Calculated properties

hexagonal GeO2, Si(Ge)-H(i) pair by HSE06 (remark: the host may rearrange around Si_Ge–H_i(-1); the host may rearrange around H_i(-1)) -> binding energy Eb (positive = bound) for Fermi level at the conduction band minimum 0.00 eV
Sr2DyNbO6 (P21/c), Mg(Dy) center by HSE06 (remark: 4f levels left out) -> transition level ε(+2/+1) measured from the VBM 0.80 eV, transition level ε(+2/+1) measured down from the CBM 4.07 eV, transition level ε(+1/-1) measured from the VBM 1.18 eV, transition level ε(+1/-1) measured down from the CBM 3.70 eV
LaCrTeO6 (P-31c), (10-10) slab, top layer Cr (out of CrTe), then half a plane of O, half a plane of O, Te (out of CrTe) and La2O4, from the bulk band edges by r2SCAN+U -> E_vac − E_CBM 2.60 eV
SrZr0.5Ru0.5O3 (Pnma), random alloy by r2SCAN -> average sphere-integrated spin moment magnitude per Ru atom 1.13 μ_B, average sphere-integrated spin moment magnitude per O atom 0.08 μ_B
Sr3CaCu4O8 (Pmmm), (010) slab, top layer Sr3CaO4, then Cu4O4 by r2SCAN -> E_vac − EF 2.69 eV
olivine-type Mg2GeS4, Al(Mg) center, at (0, 0, 0), Wyckoff 4a by r2SCAN with HSE06 band edges -> number of unpaired electrons in the +1 charge state 0.00, number of unpaired electrons in the 0 charge state 1, number of unpaired electrons in the -1 charge state 0.00
CsBiF6 (R-3), self-trapped hole by r2SCAN -> trapping energy E_trap 1.51 eV, height of the level above the top of the valence band 4.11 eV, energy cost of the lattice distortion 2.60 eV
Sc2TeO6 (P42/mnm), Mn on Sc's site by DD-RSH-CAM (remark: further charges may be stable) -> transition level ε(+1/0) measured from the VBM 1.19 eV, transition level ε(+1/0) measured down from the CBM 4.76 eV, transition level ε(0/-1) measured from the VBM 2.60 eV, transition level ε(0/-1) measured down from the CBM 3.36 eV, transition level ε(-1/-4) measured from the VBM 5.36 eV, transition level ε(-1/-4) measured down from the CBM 0.59 eV
scheelite-type CaMoO4 (I41/a), Mo(Ca) center by r2SCAN with HSE06 band edges (remark: further charges may be stable) -> transition level ε(+4/+3) measured from the VBM 1.21 eV, transition level ε(+4/+3) measured down from the CBM 3.68 eV, transition level ε(+3/+2) measured from the VBM 1.97 eV, transition level ε(+3/+2) measured down from the CBM 2.91 eV, transition level ε(+2/+1) measured from the VBM 2.79 eV, transition level ε(+2/+1) measured down from the CBM 2.09 eV
Al2SbAs (I-42d), (101) slab, top layer half a plane of Al, then As, from the bulk band edges by r2SCAN+rVV10 -> valence band maximum below the vacuum level 5.85 eV
Ca2ScTaO6 (P21/m), (010) surface, ending in Ca2O2 over 2 O, from the bulk band edges by HSE06 -> valence band maximum below the vacuum level 5.27 eV
Sr2CuO2Br (R-3m), Sr on Cu's site by r2SCAN with HSE06 band edges -> 300 K emission peak width (FWHM) for capture of a VBM hole by the 0 charge state 0.43 eV
A-site-ordered BaLaMn2O6 by r2SCAN+U -> magnetisation μ0M 0.68 T, P(EF) 100 %; vs measured: saturation moment per atom 0.6 μB (A-site ordered perovskite, tetragonal, in 5 T field, magnetization)
C16H12N2O8 (P-1), S on O's site, site 2i at 0.25 0.5 0.7 by DD-RSH-CAM -> transition level ε(+1/0) measured from the VBM 0.82 eV, transition level ε(+1/0) measured down from the CBM 3.92 eV, transition level ε(0/-1) measured from the VBM 4.26 eV, transition level ε(0/-1) measured down from the CBM 0.48 eV
PbxMn1−xS (x = 0.5) (Fm-3m), random solid solution by r2SCAN+rVV10 (remark: The cell didn't keep the structure that is given, since its atoms lie 0.36 Å (rms) from their sites, so its values are those of a distorted form) -> V/N 22.3 Å^3/atom
Ag2CdSiSe2S2 (C2), Ni on Cd's site, in the growth that favours it most by r2SCAN with HSE06 band edges -> E_form at the VBM (q = +2) 0.94 eV, E_form at the VBM (q = +1) 0.79 eV, E_form at the VBM (q = 0) 0.57 eV, E_form at the VBM (q = -1) 1.80 eV, E_form at the VBM (q = -2) 4.45 eV